DFT results

formula & system & method & remark & quadrupole coupling C_Q of ¹⁷O [MHz] \\
\hline
amorphous InGaZnO4 (cooled at 3 K/ps) & O atom (bonded to 3 In; 3.56 Å from the defect) at interstitial H (charge -1; as a hydroxyl; nearest metals In at 2.3 Å, Ga at 2.5 Å, In at 2.5 Å, Ga at 2.8 Å and Zn at 3.0 Å) & HSE06 on r²SCAN geometries & such values missed their lab check; a learned potential made the glass; metals trap two of the electrons, and in HSE06 such forms are almost never as stable as charge +1 & 4.80 \\